Calculated properties

We ran transition-state theory on optB88-vdW//r2SCAN+rVV10 on (cyclopentadienyl)tris(dimethylamido)hafnium adsorbed on a full inhibitor layer of ethanethiol (bound by EtSH → C2H5S* + ½ H2; 6.1 per nm²) on clean Cu(111) (cell footprint 1.48 nm², gas pressure set to 10 Pa) (remark: not checked against measurements; with estimated vibrations) and found that its common logarithm of the fraction of sites occupied by the intact molecule at equilibrium at 250 °C, disregarding reactions is -9.3. When bis(ethylcyclopentadienyl)ruthenium adsorbed on a full inhibitor layer of CF3COOH (bound by CF3COOH → C2O2F3* + ½ H2; 5.6 per nm²), less one molecule per cell, on clean TiN(100) (cell footprint 1.78 nm², gas pressure set to 10 Pa) is calculated with transition-state theory on r2SCAN+rVV10 (remark: not checked against measurements; with estimated vibrations), the common logarithm of the fraction of sites occupied by the intact molecule at equilibrium at 250 °C, disregarding reactions is -8.6. When bis(2,4-dimethylpentadienyl)ruthenium adsorbed on a full inhibitor layer of bis(dimethylamino)dimethylsilane (bound by SiMe2(NMe2)2 + H* → SiC4H12N* + C2H7N; 2.1 per nm²) on amorphous SiO2 with 4.1 OH per nm² (1.45 nm² cell, gas at 10 Pa) is calculated with transition-state theory on HSE06-D3(BJ)//r2SCAN+rVV10 (remark: not checked against measurements; one patch of a glass that a learned potential made; the slab has a lower form; with estimated vibrations), the common logarithm of the fraction of sites occupied by the intact molecule at equilibrium at 250 °C, disregarding reactions is -7.0. We ran transition-state theory on rev-vdW-DF2//r2SCAN+rVV10 on Mo(C6H6)2 adsorbed on a full inhibitor layer of butanethiol (bound by BuSH → C4H9* + S* + ½ H2; 2.7 per nm²), less one molecule per cell, on bare W(110) (1.48 nm² cell, gas at 10 Pa) (remark: not checked against measurements; a structure isn't fully relaxed; the inhibitors move aside, over an unknown barrier; with estimated vibrations) and found that its common logarithm of the fraction of sites occupied by the intact molecule at equilibrium at 250 °C, disregarding reactions is 0.0. When bis(cyclopentadienyl)dihydridomolybdenum adsorbed on clean Co(0001) (cell footprint 0.84 nm², gas pressure set to 10 Pa) is calculated with transition-state theory on optB88-vdW//r2SCAN+rVV10 (remark: not checked against measurements; crowded by its periodic images; the adsorbed molecule has a nearly broken bond), the common logarithm of the fraction of sites occupied by the intact molecule at equilibrium at 250 °C, disregarding reactions is 0.0. When tricarbonyl(trimethylenemethane)ruthenium adsorbed on a full inhibitor layer of butyltrihydroxysilane (bound by Si(nBu)(OH)3 + NH2* → SiC4H11O3* + NH3; 3.4 per nm²) on amorphous Si3N4 with 4.3 NH2 and 4.3 NH per nm² (1.16 nm² cell, gas at 10 Pa) is calculated with transition-state theory on rev-vdW-DF2//r2SCAN+rVV10 (remark: not checked against measurements; one patch of a glass that a learned potential made; the slab has a lower form; with estimated vibrations), the common logarithm of the fraction of sites occupied by the intact molecule at equilibrium at 250 °C, disregarding reactions is -10.0. We ran transition-state theory on optB88-vdW//r2SCAN+rVV10 on butanethiol adsorbed on hydroxylated rutile SnO2(110), with 4.7 terminal OH and 4.7 bridging OH per nm² (cell footprint 1.29 nm², gas pressure set to 10 Pa) (remark: not checked against measurements; sensitive to the slab's thickness) and found that its common logarithm of the fraction of sites occupied by the intact molecule at equilibrium at 250 °C, disregarding reactions is -6.1. We ran transition-state theory on r2SCAN+rVV10 on aniline adsorbed on amorphous Al2O3 with 7.2 OH per nm² (1.11 nm² cell, gas at 10 Pa) (remark: not checked against measurements; one patch of a glass that a learned potential made; the slab has a lower form) and found that its common logarithm of the fraction of sites occupied by the intact molecule at equilibrium at 250 °C, disregarding reactions is -1.1. When (dimethylamino)dimethyl(octyl)silane adsorbed on clean Mo(110) (cell footprint 1.54 nm², gas pressure set to 10 Pa) is calculated with transition-state theory on r2SCAN+rVV10 (remark: crowded by its periodic images), the common logarithm of the fraction of sites occupied by the intact molecule at equilibrium at 250 °C, disregarding reactions is 0.0. When MoO2Br2 adsorbed on hydroxylated m-ZrO2(-111) with 4.5 bridging OH/nm² (cell footprint 1.33 nm², gas pressure set to 10 Pa) is calculated with transition-state theory on HSE06-D3(BJ)//r2SCAN+rVV10 (remark: not checked against measurements; includes a rearrangement of the surface; the adsorbed molecule has a nearly broken bond), the common logarithm of the fraction of sites occupied by the intact molecule at equilibrium at 250 °C, disregarding reactions is 0.0. When bis(ethylcyclopentadienyl)ruthenium adsorbed on a full inhibitor layer of butylphosphonic acid (bound by BuPO3H2 + OH* → PC4H10O3* + H2O; 3.4 per nm²) on a-TiO2 slab with 4.1 surface OH per nm² (cell footprint 1.46 nm², gas pressure set to 10 Pa) is calculated with transition-state theory on optB88-vdW//r2SCAN+rVV10 (remark: not checked against measurements; one patch of a glass that a learned potential made; with estimated vibrations), the common logarithm of the fraction of sites occupied by the intact molecule at equilibrium at 250 °C, disregarding reactions is -3.8. We ran transition-state theory on r2SCAN+rVV10 on PCl3 adsorbed on bare Si(100) in the p(2×2) buckled-dimer reconstruction (cell footprint 1.18 nm², gas pressure set to 10 Pa) and found that its common logarithm of the fraction of sites occupied by the intact molecule at equilibrium at 250 °C, disregarding reactions is -3.1. When H2 adsorbed on clean TiC(100) (cell footprint 1.21 nm², gas pressure set to 10 Pa) is calculated with transition-state theory on rev-vdW-DF2//r2SCAN+rVV10 (remark: not checked against measurements), the common logarithm of the fraction of sites occupied by the intact molecule at equilibrium at 250 °C, disregarding reactions is -8.7. When SiHCl3 adsorbed on amorphous Si2N2O substrate exposing 1.7 NH2, 3.4 OH and 3.4 NH sites per square nanometer (cell footprint 1.18 nm², gas pressure set to 10 Pa) is calculated with transition-state theory on ωB97M-V//r2SCAN+rVV10 (remark: not checked against measurements; includes a surface proton's move; one patch of a glass that a learned potential made; the slab has a lower form), the common logarithm of the fraction of sites occupied by the intact molecule at equilibrium at 250 °C, disregarding reactions is -10.2. When GeH4 adsorbed on dimerized (100) face of Si0.5Ge0.5 (2×1 reconstruction, every dimer atom singly Cl-terminated) (cell footprint 1.22 nm², gas pressure set to 10 Pa) is calculated with transition-state theory on r2SCAN+rVV10 (remark: not checked against measurements; one random arrangement of the alloy), the common logarithm of the fraction of sites occupied by the intact molecule at equilibrium at 250 °C, disregarding reactions is -8.6. We ran transition-state theory on optB88-vdW//r2SCAN+rVV10 on methoxo(methyl)bis(methylcyclopentadienyl)hafnium adsorbed on a full inhibitor layer of aniline (bound by aniline + OH* → C6H6N* + H2O; 4.2 per nm²), less one molecule per cell, on a-HfO2 slab with 6.7 surface OH per nm² (cell footprint 1.19 nm², gas pressure set to 10 Pa) (remark: not checked against measurements; one patch of a glass that a learned potential made; with estimated vibrations) and found that its common logarithm of the fraction of sites occupied by the intact molecule at equilibrium at 250 °C, disregarding reactions is -4.9. We ran transition-state theory on optB88-vdW//r2SCAN+rVV10 on H2 adsorbed on a full inhibitor layer of aniline (bound by aniline → C6H6N* + ½ H2; 1.9 per nm²) on clean Ru(0001) (cell footprint 1.57 nm², gas pressure set to 10 Pa) (remark: r2SCAN+rVV10 missed its lab check on layers' densities and losses) and found that its common logarithm of the fraction of sites occupied by the intact molecule at equilibrium at 250 °C, disregarding reactions is -7.6. When tricarbonyl(trimethylenemethane)ruthenium adsorbed on a full inhibitor layer of (dimethylamino)trimethylsilane (bound by SiMe3(NMe2) + H* → SiC3H9* + C2H7N; 2.7 per nm²), less one molecule per cell, on amorphous MoO3 with 4.1 OH per nm² (a model of molybdenum's native oxide) (1.46 nm² cell, gas at 10 Pa) is calculated with transition-state theory on optB88-vdW//r2SCAN+rVV10 (remark: not checked against measurements; a structure isn't fully relaxed; one patch of a glass that a learned potential made; with estimated vibrations), the common logarithm of the fraction of sites occupied by the intact molecule at equilibrium at 250 °C, disregarding reactions is -3.5. We ran transition-state theory on rev-vdW-DF2//r2SCAN+rVV10 on HfCl4 adsorbed on a full inhibitor layer of acetic acid (bound by AcOH + OH* → C2H3O2* + H2O; 3.9 per nm²), less one molecule per cell, on a-Ta2O5 slab with 4.7 surface OH per nm² (cell footprint 1.27 nm², gas pressure set to 10 Pa) (remark: not checked against measurements; one patch of a glass that a learned potential made; the slab has a lower form; with estimated vibrations) and found that its common logarithm of the fraction of sites occupied by the intact molecule at equilibrium at 250 °C, disregarding reactions is 0.0. When tricarbonyl(trimethylenemethane)ruthenium adsorbed on a full inhibitor layer of acetic acid (bound by AcOH + OH* → C2H3O2* + H2O; 3.4 per nm²), less one molecule per cell, on a-WO3 with 4.1 OH/nm² (W native oxide model) (cell footprint 1.46 nm², gas pressure set to 10 Pa) is calculated with transition-state theory on r2SCAN+rVV10 (remark: not checked against measurements; one patch of a glass that a learned potential made; with estimated vibrations), the common logarithm of the fraction of sites occupied by the intact molecule at equilibrium at 250 °C, disregarding reactions is -6.9.